Crystal  Symmetry  Functional  Result  observed
tetragonal zircon bismuth vanadate  -  PET-MAD-S 1.6 (machine-learned potential)  bulk modulus B 114 GPa  BiVO4 (C2/c): bulk modulus = 150 GPa
tetragonal lithium aluminum selenide (LiAlSe2)  No. 122  MACE-MPA-0 (machine-learned potential)  volume per atom 23.7 Å3/atom  -